Computed values

crystal	symmetry	case	method	electron affinity [eV]
BiI3 (bismuth iodide)	-	nanosheet	PBE0@PBE	3.53
ordered SnS1.5Se0.5	-	nanosheet	GGA-PBE	5.23
CdMgSSe	R3m	(11-20) surface, 4.2 Å film	HSE06@PBE	3.32
tetragonal InNaTe2	I4/mcm	(101) surface plane, 10.8 Å slab	PBEsol+D3(BJ)	3.91